Simulation summary

| Crystal | Case | Functional | Remark | ΔEB(Zn 2p3/2) relative to the substrate line [eV] |
|---|---|---|---|---|
| hydroxylated w-ZnO(0001) with a bridging OH coverage of 5.6 nm⁻² | surface Zn atom (bonded to 4 O; 1.3 Å below the adsorbate-free surface's top heavy atom) beside adsorbed atomic O, adsorbed at an areal density of 0.92/nm² | PBEsol ΔSCF on r²SCAN+rVV10 geometries | the slab has an unscreened polarization field; the slab's own field lowers the top's lines by roughly 0.2 eV against the substrate's; a bond of the surface opens | 0.62 |